Computed values

We ran vdW-DF2 on a (100)-oriented TiRhPtZn surface (I4̄m2) (4.0 Å thick layer) (remark: doubtful: it includes the strain energy of another functional's geometry) and found that its surface energy γ is 1.32 J/m².
When the (110) surface of SnCoGe (F-43m) (14.5 Å film) is calculated with optB88-vdW (remark: doubtful: it includes the strain energy of another functional's geometry), the surface energy γ is 0.95 J/m².